First-principles data

Ni3Co2Sb(PO4)6 in P1 by HSE06 -> theoretical Eg^dir 0.44 eV
SmPt2Si2 in P4/nmm by r2SCAN -> width of the energy range where the principal components of Re ε differ in sign 0.00 eV, mean interband ε″ (800–2500 nm) 25
Pb2MnSnCl8 in P2/m by HSE06 -> theoretical Eg^dir 3.78 eV, theoretical band gap in the presence of spin-orbit coupling 3.24 eV
La3ScIn2 in Ibam by r2SCAN -> number of electrons in occupied 5s states per In atom 1.2, DOS-weighted average of E − EF over occupied In 5s states -5.25 eV, number of electrons in occupied 5p states per In atom 2.4, DOS-weighted average of E − EF over occupied In 5p states -1.14 eV
KHSO5·H2O in C2/c by r2SCAN+rVV10 -> E_f -1.3 eV atom⁻¹
NaPmIn2I6 in R3 by r2SCAN+rVV10 (remark: 4f levels left out) -> E_above_hull 54 meV per atom, density ρ 4.54 g/cm^3, E_form (SOC) -1.089 eV atom⁻¹
NdZnTl in P63/mmc by r2SCAN -> unscreened Drude plasma energy 3.18 eV, lowest bare plasma energy over all polarisations 2.02 eV, lowest volume plasmon energy Ep 11.67 eV, opaque-surface solar absorptance α_sol 45 %, luminous transmittance of a 10 nm thick film 31 %, width of the energy range where the principal components of Re ε differ in sign 0.00 eV
C12H8ClFN4O7 in P-1 by r2SCAN+rVV10 -> mean atoms-in-molecules (AIM) charge on C 0.25 e, mean atoms-in-molecules (AIM) charge on H 0.28 e, mean atoms-in-molecules (AIM) charge on O -0.60 e, mean atoms-in-molecules (AIM) charge on N -0.04 e, mean atoms-in-molecules (AIM) charge on Cl -0.19 e, mean atoms-in-molecules (AIM) charge on F -0.68 e
FeNiRh2 in I4/mmm by r2SCAN -> number of electrons in occupied 3d states per Fe atom 6.4, DOS-weighted average of E − EF over occupied Fe 3d states -3.65 eV, number of electrons in occupied 3d states per Ni atom 8.7, DOS-weighted average of E − EF over occupied Ni 3d states -2.22 eV, number of electrons in occupied 4d states per Rh atom 8.4, DOS-weighted average of E − EF over occupied Rh 4d states -2.86 eV
SrMgPt2Zn in I-4m2 by r2SCAN -> N(EF) with SOC 0.35 per eV per atom
Ba3Ni(CN)3 in P63/m by r2SCAN -> E_f -0.7 eV atom⁻¹
Ca8IrSn2 in C2/m, 119Sn Mössbauer spectrum by r2SCAN -> δ(Sn) relative to CaSnO3 or SnO2 1.82 mm/s, Mössbauer quadrupole splitting of tin 0.58 mm/s, Vzz(Sn) -6.21 ×10²¹ V/m², EFG asymmetry (Sn) 0.91
Eu3Al2As4 in C2/c by r2SCAN+rVV10 -> magnetic moment per atom 2.3 μB per atom
post-perovskite Al2O3 by r2SCAN -> nearest-neighbour Al–O distance 1.86 angstrom
Zr2IrAl in P21/m by r2SCAN -> Vzz(Al) 3.19 ×10²¹ V/m², EFG asymmetry (Al) 0.06, Al quadrupolar coupling constant CQ (absolute value) 11.3 MHz, maximum aluminum nuclear quadrupole resonance (NQR) frequency 3.40 MHz
Li2CmMo4PoO16 in P-4 by r2SCAN -> theoretical bandgap 0.4 eV
ordered RbI0.6Br0.4 in C2/m by r2SCAN+rVV10 -> Vzz(Br) -1.13 ×10²¹ V/m², EFG asymmetry (Br) 0.46, Br quadrupolar coupling constant CQ (absolute value) 8.44 MHz, maximum bromine nuclear quadrupole resonance (NQR) frequency 4.37 MHz
ScMgRh5P2 in P4/mmm by r2SCAN -> Mg quadrupolar coupling constant CQ (absolute value) 0.914 MHz, maximum magnesium nuclear quadrupole resonance (NQR) frequency 0.274 MHz, Vzz(P) 3.45 ×10²¹ V/m², EFG asymmetry (P) 0.00
Sr2SnS4 in Pnma by r2SCAN+rVV10 -> E_f -1.6 eV atom⁻¹
ordered CdSe0.5S0.5 in P-4m2 by r2SCAN+rVV10 -> G 15.1 GPa, modulus of elasticity in tension 41.7 GPa, Poisson's ratio σ 0.38, density ρ 5.23 g/cm^3, bulk modulus −V(∂P/∂V) 58.3 GPa, universal anisotropy index A^U 1.4
Zr2NiIr2CuAl2 in P-4m2 by r2SCAN -> elastic constant C11 264 GPa, elastic constant C12 129 GPa, elastic constant C13 163 GPa, elastic constant C33 229 GPa, elastic constant C44 72.3 GPa, elastic constant C66 35.7 GPa
CrVO4-type InPO4 by r2SCAN shifted to the HSE06 gap -> refractive index along the a axis at 589 nm 1.74, nb(589 nm) 1.71, refractive index n in the crystallographic c direction at λ = 589 nm 1.74; vs lab value: refractive index 1.623 (orthorhombic, greatest principal value)
BaSnO3 in C2/c by r2SCAN -> out-of-plane (⊥ ab) electron effective mass m* 0.37 m_e, effective electron mass in the b direction 0.48 m_e, me*[100] 0.51 m_e; vs lab value: BaSnO3 (Pm-3m): electron mass 0.35 m_e (film, 9e+19 carriers per cm³, La-doped, heteroepitaxial on SrTiO3, IR spectroscopy)
CsOH·3H2O in P21/c by r2SCAN with spin–orbit coupling -> magnitude of the valence-band spin splitting 0.00 meV, valence-band spin-splitting strength αv 0.00 eV Å, conduction-band spin splitting 0.00 meV, spin-splitting coefficient αCB 0.00 eV Å
C6H7Cl2N in P21/c by r2SCAN+rVV10 -> E_f -0.2 eV atom⁻¹
Mg2Pd5SnSi2 in P4/mbm by HSE06 -> theoretical bandgap 0.0 eV
BeBrF in P21/c by r2SCAN with spin–orbit coupling -> bandgap (r2SCAN, SOC included) 6.20 eV
Sc3Ni4Zn in R-3m by r2SCAN -> unscreened Drude plasma energy 5.23 eV, lowest bare plasma energy over all polarisations 5.15 eV, lowest volume plasmon energy Ep 13.74 eV, plasmonic figure of merit −ε′/ε″ at 633 nm 0.21, opaque-surface solar absorptance α_sol 39 %, luminous transmittance of a 10 nm thick film 41 %
AgSc2PuO8 in C2/m by r2SCAN -> E_f -2.4 eV atom⁻¹
RuS2 in Pnnm by r2SCAN with spin–orbit coupling -> magnitude of the valence-band spin splitting 0.00 meV, valence-band spin-splitting strength αv 0.00 eV Å, conduction-band spin splitting 0.00 meV, spin-splitting coefficient αCB 0.00 eV Å
Ni2InSi in P63/mmc by r2SCAN -> real part of the dielectric function at 633 nm -3.2, dielectric loss factor ε″ at 633 nm wavelength 21
CaMg6Ga2 in P4/mmm by r2SCAN -> interband ε2 at 3 eV 6.7, interband ε2 at 5 eV 2.2